Computed values

B1 AgBr was studied in r2SCAN+rVV10, where its density equals 6.61 g/cm³, its energy above competing phases equals -53 meV/atom and its cohesive energy equals 2.76 eV/atom. Measurements on AgBr (Fm-3m) find a density of 6.473 g/cm³ (bromyrite, 298 K) and a cohesive energy of 2.55 eV per atom.
Within DFT-r2SCAN, Ba6AsN3 (P63/m, #176) is found to have a density of 4.69 g/cm³ and a cohesive energy of 3.71 eV/atom.
Within DFT-r2SCAN, KHSO4 (P212121, #19) is found to have a density of 2.27 g/cm³, an energy above competing phases of 20 meV/atom and a cohesive energy of 4.15 eV/atom. When KHSO4 (Pbca) is measured, the density is 2.35 g/cm³ (293 K).
lanthanum vanadium oxide (LaVO3) (R-3m, #166) was studied in PBE+U, where its density equals 6.46 g/cm³.
lithium manganese germanide (Li5Mn7Ge4) (P-43m, #215) was studied in DFT-PBE, where its density equals 5.67 g/cm³, its energy above competing phases equals 64 meV/atom, its cohesive energy equals 3.28 eV/atom and its states at Fermi level equals 0.27 per eV per atom.
GdPdHg (P-62m) was studied in DFT-r2SCAN, where its density equals 11.77 g/cm³, its energy above competing phases equals -40 meV/atom, its cohesive energy equals 3.59 eV/atom and its states at Fermi level equals 0.63 per eV per atom.
Mg4Ir4BP (C2, #5) (spin-restricted) was studied in DFT-r2SCAN, where its density equals 9.41 g/cm³, its cohesive energy equals 5.06 eV/atom and its states at Fermi level equals 0.181 per eV per atom.
Within DFT-r2SCAN, europium rhodium boride (EuRhB) (P4/nmm, #129) is found to have a density of 7.47 g/cm³, an energy above competing phases of 55 meV/atom, a cohesive energy of 5.15 eV/atom and a states at Fermi level of 0.68 per eV per atom.